Simulation summary

rev-vdW-DF2 run on GaYB₆N₈ in Pmm2, at 1 GPa finished: density of states within about 0.4 eV of the Fermi level = 0.113 states/eV per atom
DFT-r2SCAN run on Nb4Si4BiSb3 in I4mm finished: density of states within about 0.4 eV of the Fermi level = 0.216 states/eV per atom
DFT-HSE06 run on Mg₂NiGa₃ in R3̄m finished: density of states within about 0.4 eV of the Fermi level = 0.280 states/eV per atom
DFT-PBEsol run on KUCuS₃ in Cmcm finished: density of states within about 0.4 eV of the Fermi level = 0.954 states/eV per atom, spin polarisation near the Fermi level = 97.04 %, largest spin moment on one atom = 1.771 μB